Simulation summary

With HSE06+D3, we obtain for Ca1 Mg1 P2 Se5 Te1 in P1 a ΔE_mix vs. R3 CaMgP2Se6 and R3 CaMgP2Te6 of 6.127 meV per atom.